Simulation summary

When Ti₈Ir₂Ga (No. 12) is calculated with r²SCAN, the resistivity times mean free path along worst axis is 47.0 ×10⁻¹⁶ Ω m².